Calculated properties

* Ba2NiN2 in Fmmm: PBE0 theoretical energy band gap 2.25 eV
* ordered Cd$_{0.25}$Hg$_{0.25}$Zn$_{0.5}$Te in No. 115: DD-r2SCANH theoretical energy band gap 1.45 eV
* CuRuHf$_2$ in No. 225, uniaxial [110] strain of -1.6%: WC theoretical energy band gap 0.00 eV
* Sn$_2$HfO$_6$ in No. 8: HSE06 hybrid DFT theoretical energy band gap 3.72 eV
* Ti$_6$SeO$_5$ in No. 189, +2% (10-10) biaxial strain: DFT (PBEsol) theoretical energy band gap 0.00 eV
* nitrosyl fluoride in No. 19, under an applied pressure of 1.5 GPa: M11-L (remark: doubtful: the cells may differ in a second way, such as a distortion that only some of them made, so their differences needn't come from the stated change) theoretical energy band gap 3.36 eV
* Nb2V3Fe in R-3m, +3% biaxial strain in the (0001) plane: r2SCAN meta-GGA theoretical energy band gap 0.00 eV
* ordered Al$_{0.5}$Ga$_{1.5}$SSe$_2$ in No. 8: DFT (PBEsol) theoretical energy band gap 1.81 eV
* GaAlSc in No. 63: HSE06 hybrid DFT theoretical energy band gap 0.00 eV
* ordered Cs$_{0.5}$K$_{0.25}$Rb$_{0.25}$AuSe in No. 44: r2SCAN meta-GGA theoretical energy band gap 2.06 eV
* ordered PbHf$_{0.5}$Ti$_{0.5}$O$_3$ in No. 44, under an applied pressure of 8 GPa: HISS+SOC theoretical energy band gap 3.40 eV
* TiPdPtGa in F-43m, on the lattice of TiPdNiGa: HSE12s theoretical energy band gap 0.00 eV